Calculated properties

Task: estimate the r²SCAN result for Pb4ZnS3Se2 (I4mm).
Answer: CBM effective mass 0.24 m₀

Q: What does r²SCAN give for BaCdGaGe2 (I-4m2)?
A: The ρ_calc is 6.337 g cm⁻³, the mean nearest-neighbour distance is 2.837 Å, the unit-cell parameter a is 4.835 Å, the c is 10.42 Å and the mean distance between the cadmium site and the 4 closest atoms is 2.757 Å.

Q: What does HSE06 give for BeCu2SnSe3S (P1)?
A: The maximum zone-centre phonon frequency ω_max of the modelled cell is 504.5 cm-1 and the energy relative to the composition-weighted average of BeCu2SnSe4 and BeCu2SnS4 in their I-4 forms is 3.715 meV atom⁻¹.

Task: estimate the PBEsol result for Ta4CuNiAl4 (Amm2).
Answer: bulk elastic modulus 172 GPa

Q: What does PBEsol give for NiZnGa (P4_2/mmc) (remark: without LO-TO splitting)?
A: The ω_max(Γ) is 288 cm-1.

Q: What does HSE06 give for CuAlSn (F-43m)?
A: The elastic modulus C44 is 35.46 GPa, the νH is 0.325, the vL (polycrystal) is 4.447 km s⁻¹, the S-wave velocity of the polycrystalline material is 2.265 km s⁻¹ and the ΘD (elastic) is 284.2 K.

Q: What does PBE0 give for Al2BP3 (P3m1) (under an applied pressure of 1.5 GPa)?
A: The theoretical lowest direct bandgap is 2.844 eV.

Q: What does HSE06 give for IrGe2 (Pnnm)?
A: The ΘD (elastic) is 350.7 K.